We ran hybrid DFT (HSE06) on Cs2NiTeO6 in P-3m1 (constrained to the Cs2PdTeO6 lattice) and found that its calculated lowest direct bandgap is 2.942 eV.
We ran DFT (PBEsol) on LaGe3 in P6_3/mmc and found that its V/N is 21.1 Å3/atom.
When Ba2C2Cl in C2/c is calculated with SG4, the calculated Eg is 0.00 eV.
When PdTaF6 in Fm-3m is calculated with SOGGA (remark: without LO-TO splitting), the top zone-centre optical mode is 675 1/cm.